- TiRhCoPb (space group R3m), using the TiRhCoSn cell parameters: r2SCAN meta-GGA net moment 0.00 μB/atom
- ZrPt5Co2 (space group I4/mmm), alternating spin-up and spin-down (110) planes: DFT (PBEsol) volume 14.5 Å³/atom
- Mg2Ga2O2Se3 (space group P-3m1): r2SCAN+D3(BJ) hole mass (harmonic mean over directions) 0.457 m_e, elastic constant C11 83.72 GPa, elastic constant C12 80.61 GPa, elastic constant C13 16.55 GPa, elastic constant C33 70.60 GPa
- Mn3Ir (space group I4/mmm), biaxially strained by +2.4% in the (001) plane: SOGGA11 net moment 0.21 μB/atom